{"formula": "ZnSnN2", "sg": "Pmn2_1", "xc": "HSE03", "remark": "doubtful: it includes the strain energy of another functional's geometry", "energy relative to the Pna21 order [meV/atom]": 105.8}
{"formula": "ZnGeN2", "sg": "P3m1", "xc": "DFT (PBEsol)", "energy relative to the Pna21 order [meV/atom]": 193.8}